DFT results

- Ra3La4O9 (R3): DFT (r2SCAN) net moment 0.00 μB/atom
- O<sub>2</sub>TiZr (P-6), (10-11) slab: DFT (r2SCAN) surface energy 2.03 J/m2
- GdGePt (Pnma): DFT (r2SCAN) volume 19.8 Å³/atom
- Br<sub>2</sub>Cd<sub>2</sub>F<sub>5</sub>Rb<sub>3</sub> (I4/mmm): DFT (r2SCAN) energy of formation -2.42 eV/atom
- CsAuH2 (P4/mmm): hybrid DFT (HSE06) computed least direct gap 3.68 eV
- BrF<sub>3</sub>Pb<sub>2</sub> (P-3m1): r2SCAN+rVV10 net moment 0.00 μB/atom
- 1T-PtSe<sub>2</sub> (P-3m1): r2SCAN+D4 net moment 0.00 μB/atom
- KRhPb4 (P4/nbm): DFT (PBE) net moment 0.00 μB/atom
- BaCaSiO4 (Pnma): an estimate of Eu²⁺'s light (r2SCAN+U ΔSCF and a learned potential's force constants) estimated Stokes shift of Eu²⁺ 0.62 eV, estimated width of Eu²⁺'s emission band at 300 K 310 meV
- Ac<sub>2</sub>CsTe<sub>3</sub> (P-3m1), (0001) slab, another cut: DFT (r2SCAN) surface energy 0.46 J/m2
- CsMgF3 (Pm-3m): G₀W₀@r2SCAN least direct gap by G0W0 from r2SCAN 11.41 eV, excess of the least direct gap over the band gap by G0W0 from r2SCAN 0.00 eV
- tetragonal Sn2GaIrLa (P4/nmm): DFT (r2SCAN) density 9.04 g/cm³, cohesive energy 4.70 eV/atom, states at Fermi level 0.378 per eV per atom
- BaO<sub>7</sub>P<sub>2</sub>Sr (P2<sub>1</sub>): r2SCAN+rVV10 computed least direct gap 5.62 eV
- CaCl<sub>6</sub>LaNa (P3): DFT (r2SCAN) net moment 0.00 μB/atom
- LuRbTe<sub>3</sub>Zn (Cmcm), interstitial H atom: the study of a defect (r2SCAN+rVV10, against HSE06's band edges) defect's formation energy in mid-gap, under the growth that favours it 1.93 eV, formation energy of interstitial H⁺ at the valence-band top 1.20 eV
- BiCaClO<sub>2</sub> (Cmcm): r2SCAN+rVV10 hole self-trapping energy 0.35 eV, depth of the self-trapped hole's level 1.14 eV
- B<sub>4</sub>IrOs<sub>3</sub> (Pmm2): DFT (r2SCAN) volume 10.4 Å³/atom
- Ba<sub>2</sub>Be<sub>3</sub>O<sub>5</sub> (P321): r2SCAN+rVV10 net moment 0.00 μB/atom
- C<sub>2</sub>LaTa (R-3m): DFT (r2SCAN) volume 14.6 Å³/atom
- F<sub>3</sub>HgNa (Pnma): DFT (r2SCAN) volume 14.8 Å³/atom
- AlCuTe<sub>2</sub> (I-42d): r2SCAN+rVV10 energy above competing phases -32 meV/atom
- BiO<sub>4</sub>V (Pbcn), (001) slab: r2SCAN+rVV10 semilocal ionisation energy 7.59 eV, semilocal electron affinity 4.87 eV
- In<sub>2</sub>Ni (I4/mcm): DFT (r2SCAN) density 8.62 g/cm³, energy above competing phases 55 meV/atom, cohesive energy 3.29 eV/atom, states at Fermi level 0.45 per eV per atom
- AuInMgPd (P4/nmm): DFT (PBE) net moment 0.00 μB/atom